[hybrid DFT (HSE06)] rock-salt CsCl [Fm-3m]: calculated energy band gap = 6.20 eV [experimental value: CsCl (Pm-3m): band gap 8.2 eV]
[PET-MAD-S 1.6 (machine-learned potential)] Al₂InScN₄ [#160]: lowest optical phonon frequency at Γ (imaginary shown as negative) = 132.9 1/cm